Computed values

## alpha-quartz SiO2 [P3_221], defect pair of an Al atom occupying a Si lattice site and a S atom occupying an O lattice site (AlSi–SO), charge +2, C1 symmetry
RPBE at r²SCAN's lattice results
interatomic distance d_Al–O from the defect Al, averaged over 2 adjacent O atoms: 1.699 Å